With r2SCAN meta-GGA, we obtain for a Ga atom (bonded to 4 O at 1.82 to 1.87 Å) (the lower in coupling of 2 such) in amorphous indium-gallium oxide (1:5 In:Ga) (non-defective cell, melt-quench realization 3) (remark: such values missed their lab check; a learned potential made the glass; the sign means little, as η is near 1) a quadrupole coupling C_Q of ⁷¹Ga of -15.4 MHz and a field-gradient asymmetry η of 0.97. With r2SCAN meta-GGA, we obtain for amorphous ZrO2 with one added Sn atom (charge state q = +3, lowest-energy site per supercell, averaged over supercells) (remark: this method missed its lab check; a learned potential made the glass) a distance from Sn to its nearest atom of 2.06 Å. Calculations on a Ga atom (neighbours O at 1.81, 1.84, 1.85 and 1.87 Å; nearest metal Ga at 3.02 Å; 3.94 Å from the defect) at an O vacancy (charge +2; the missing O was bonded to 3 Ga; nearest metals Ga at 2.4 Å, Ga at 2.5 Å, Ga at 2.7 Å, Ga at 3.1 Å and Ga at 3.7 Å) in amorphous Ga2O3 with r2SCAN meta-GGA (remark: not checked against measurements; a learned potential made the glass; includes a lasting rearrangement of the glass; without the cell's charged background, about 0.2 eV higher per unit of positive charge; with the core hole its sign may differ) yield an initial-state Ga 1s binding-energy shift (relative to its element's mean in the defect-free film) of -0.39 eV and an initial-state Ga 1s binding-energy shift (relative to the same atom without the defect) of -0.78 eV. With r2SCAN molecular dynamics, we obtain for the recoil ejection of Ga(OH2) from the surface of HCl-modified a-InGaZnO4 (12.0 HCl per nm² added to the bare surface) (outward normal recoil of the entire Ga(OH2) group, E = 20.41 eV (4 Ga-O bonds to the substrate, Ga depth 6.90 Å from the topmost atom), 1.16 nm² lateral cell, 0 K, 1 trajectory, ejected fragment = kicked atoms + ligands carried along − any that split off) (remark: may be off, as the trajectory didn't conserve energy well; a learned potential made the glass) a magnetic moment within the departing fragment's atomic spheres (at 194.66 fs) of 0.00 μB, a magnetic moment within the departing fragment's atomic spheres (at 209.63 fs) of 0.00 μB, a magnetic moment within the departing fragment's atomic spheres (at 227.03 fs) of 0.00 μB, a magnetic moment within the departing fragment's atomic spheres (at 244.05 fs) of 0.00 μB and a magnetic moment within the departing fragment's atomic spheres (at 261.06 fs) of 0.00 μB. Calculations on a surface Hf atom (bonded to 3 O and 4 F, and to Cl of the adsorbate; 2.7 Å below the adsorbate-free surface's top heavy atom) beside intact adsorbed HCl on HfO2 (amorphous, 6.7 surface F per nm²) (areal coverage of 0.84 per square nanometer) with HSE06 ΔSCF on r2SCAN+rVV10 geometries (remark: its lab check passed, but had no case like this; one small patch, and a learned potential made the glass; the surface is metastable, as it has a lower form; its calibration, in a metal, may not carry over; at best metastable, as a reacted form is lower; less sure for a transition metal in a compound) yield a core-level Hf 4f7/2 binding energy (from the vacuum level of the adsorbate-free surface, calibrated to one measured line) of 22.86 eV. Calculations on the band of the antisymmetric stretch of H bonded to B and Si (mixed with the symmetric stretch of H bonded to B and Si; one mode per cell) at the reacting site after the step B2H6(g) → BH3* + BH3(g) (at the two atoms of one dimer (bare Si and bare Si)) on otherwise H-covered Si0.25Ge0.75(001)-2×1 (2.5 nm² cell) with DFT (PBEsol) (remark: not checked against measurements; the product may have lower forms) yield an infrared intensity (per cell, field normal to the surface) of 4.6 km/mol. Calculations on dissolved Li in TiSi2 in Cmcm (rich limits set by the pure elements or spontaneous vacancies, ignoring other compounds) with r2SCAN meta-GGA (remark: this method missed its lab check) yield an equilibrium activation energy of diffusion by Si vacancies, from its most stable site (Ti-rich) of 1.12 eV and an equilibrium activation energy of diffusion by Si vacancies, from its most stable site (Si-rich) of 1.83 eV. With RPBE, we obtain for a single Cr adatom at a square-microfacet (A-type) step on the Ni(111) surface an energy at the step's foot relative to the terrace of -0.708 eV.